a free-standing (100) film of 6 cation layers cut from antipolar orthorhombic (Pbca) HfO2 (indexed on a 10.0 × 5.2 × 5.0 Å cell, at +3% biaxial strain, bare) was studied in r²SCAN+rVV10 (remark: this method missed its lab check; it may have no barrier to the lower form; only metastable), where its percent change in the distance between cation planes 1 and 2 with respect to the bulk (counting inward from each surface and averaging the two) equals -2.4 %, its percent change in the distance between cation planes 2 and 3 with respect to the bulk (counting inward from each surface and averaging the two) equals 0.1 % and its percent change in the distance between cation planes 3 and 4 with respect to the bulk (counting inward from each surface and averaging the two) equals -0.3 %.